Computed values

HSE06+D3 run on PtZrSe4 in C2/m, two-dimensional structure, 1 monolayer finished: electron affinity = 4.43 eV
PBEsol+D3(BJ) run on imiterite HgAg2S2, (010) slab, 15.7 Å slab finished: electron affinity = 4.57 eV
DFT (LDA) run on Bi2MgF12 in P-1, two-dimensional structure, layer count 2 finished: electron affinity = 7.87 eV
r2SCAN+SOC run on Ga4N3P in R3m, (11-20) slab, 6.7 Å slab finished: electron affinity = 4.10 eV
DFT-PBEsol run on HgTlLiTe2 in C2/m, (110) slab, 8.6 Å slab finished: electron affinity = 3.84 eV
HISS run on Bi2Sb4S3Te6 in Cm, two-dimensional structure, layer count 2 (remark: doubtful) finished: electron affinity = 4.52 eV
DFT-PBEsol run on KNaTeBr6 in P312, (11-20) surface, 14.7 Å film finished: electron affinity = 4.76 eV
DFT (LDA) run on KCsS in P4/nmm, (100) slab, 10.1 Å slab finished: electron affinity = 1.48 eV
DFT-PBEsol run on K2AgAuS2 in C2/m, (010) surface, 12.6 Å film finished: electron affinity = 2.65 eV
DFT-PBEsol run on Ga2Al2NP3 in Cm, (010) surface, 7.3 Å film finished: electron affinity = 4.05 eV
DFT-PBEsol run on AuTlS2 in P4/mbm, (100) surface, 11.1 Å film finished: electron affinity = 5.00 eV
DFT-r2SCAN run on Bi2Rb3Cs3 in P3m1, (11-20) slab, 16.1 Å slab finished: electron affinity = 2.04 eV
DFT-r2SCAN run on Sr3Bi2 in R-3c, (0001) surface, 10.8 Å film finished: electron affinity = 1.80 eV
DFT-HSE06 run on Zn2MgO3 in P-3m1, (11-20) slab, 7.5 Å slab finished: electron affinity = 3.63 eV
DFT-PBEsol run on Hg3CdS2Te2 in R3m, (11-20) slab, 6.6 Å slab finished: electron affinity = 4.37 eV
optB88-vdW run on RbAuC2 in P4/mmm, (110) surface, 15.8 Å film finished: electron affinity = 2.94 eV